| crystal | symmetry | case | method | remark | result |
|---|---|---|---|---|---|
| β-Si3N4 | - | Y_Si, μ_tot(q = +1) = 2 μB, μ_tot(q = 0) = 1 μB | DFT-HSE06 | it has rearranged away from the named sites | ΔQ (+1/0) 1.37 amu^½ Å; max. atomic displacement, +1/0 0.16 Å |
| monoclinic HfO2 | P21/c | As on Hf's site, net spin 1 μB at charge 0 and 0 μB at charge -1 | DD-r2SCAN | one charge is never the lowest (negative U) | ΔQ (0/-1) 2.37 amu^½ Å; max. atomic displacement, 0/-1 0.27 Å |